GW (G0W0 from r²SCAN) run on CaAl₂Se₄ [I422, no. 97], (100)-oriented surface, 7.4 Å film finished: calculated minimum direct band gap = 5.037 eV
rev-vdW-DF2 run on ScSbSe₃ [R3m, no. 160], 2D sheet, 1 layer finished: calculated minimum direct band gap = 1.422 eV
r²SCAN+rVV10 run on BiRhBr₆ [C2, no. 5] finished: calculated minimum direct band gap = 1.641 eV
HISS+SOC run on Ga₃Al₂P₃Sb₂ [R3m, no. 160], (11-20)-oriented surface, 6.1 Å film finished: calculated minimum direct band gap = 0.981 eV
HISS run on MgAg₂GeS₄ [I-4, no. 82], (100)-oriented surface, 5.6 Å film finished: calculated minimum direct band gap = 3.331 eV
DFT (PBEsol) run on ordered Rb₀.₅Li₀.₅Br [P4/nmm, no. 129], (100)-oriented surface, 10.0 Å film finished: calculated minimum direct band gap = 4.336 eV
HSE06 hybrid DFT run on In₃Ga₂P₂As₃ [Cm, no. 8], (010)-oriented surface, 6.2 Å film finished: calculated minimum direct band gap = 1.416 eV
r2SCAN meta-GGA run on K₂Hg₂AsSb [P3m1, no. 156], (11-20)-oriented surface, 7.0 Å film finished: calculated minimum direct band gap = 0.502 eV
HISS run on arsenopyrite-type FeAsSe, (010)-oriented surface, 14.5 Å film finished: calculated minimum direct band gap = 1.236 eV; vs measured: bulk FeAsSe (arsenopyrite type, P21/c): band gap 0.6 eV (ceramic, thermal gap, from data at 600-900 K, resistivity versus temperature)
SCAN+rVV10 run on KLiS, (100) film, about 13 Å thick, with Cs for the outermost K finished: calculated minimum direct band gap = 2.821 eV
HSE06 hybrid DFT run on β-bismuth(III) fluoride, (100)-oriented surface, 13.0 Å film finished: calculated minimum direct band gap = 5.917 eV
HSE06 hybrid DFT run on Th₂NBiO [I-4m2, no. 119] finished: calculated minimum direct band gap = 0.921 eV
HSE12s run on RbAuS₂ [P4/mbm, no. 127], (101)-oriented surface, 14.5 Å film finished: calculated minimum direct band gap = 1.884 eV
mBEEF run on Y₂GeCl₂ [P-3m1, no. 164], 2D sheet, 2 layers finished: calculated minimum direct band gap = 0.820 eV
optPBE-vdW run on K₂CaSn₂S₄ [C2/m, no. 12] finished: calculated minimum direct band gap = 1.221 eV
mBEEF run on RbK₂NbO₄ [I-42m, no. 121] finished: calculated minimum direct band gap = 4.354 eV
HSE06 hybrid DFT run on BeZnS₂ [Pmn2₁, no. 31], (110)-oriented surface, 9.7 Å film finished: calculated minimum direct band gap = 3.156 eV
DFT (PBEsol) run on Cs₂GeF₂Cl₄ [I4/mmm, no. 139], (100)-oriented surface, 14.0 Å film finished: calculated minimum direct band gap = 3.010 eV
N12-SX run on Mg₂ZnO₃ [Cmmm, no. 65], (010)-oriented surface, 6.4 Å film finished: calculated minimum direct band gap = 4.483 eV
HSE06 hybrid DFT run on BaAg₂GeS₄ [I222, no. 23], (001)-oriented surface, 11.9 Å film finished: calculated minimum direct band gap = 2.303 eV
r²SCAN+rVV10 run on Sn₂HfF₈ [C2/m, no. 12], 2D sheet, 2 layers finished: calculated minimum direct band gap = 4.879 eV
HSE06 hybrid DFT run on Cd₄ZnSeTe₄ [R3m, no. 160], (11-20)-oriented surface, 6.7 Å film finished: calculated minimum direct band gap = 2.278 eV
r²SCAN+rVV10 run on ordered Hg₀.₂₅Zn₀.₇₅S [P3m1, no. 156] finished: calculated minimum direct band gap = 1.230 eV
HSE06 hybrid DFT run on Gd2S3-type yttrium(III) oxide, (001)-oriented surface, 6.4 Å film finished: calculated minimum direct band gap = 5.013 eV; vs measured: bulk Y2O3 (Ia-3): band gap 5.6 eV (approximate value)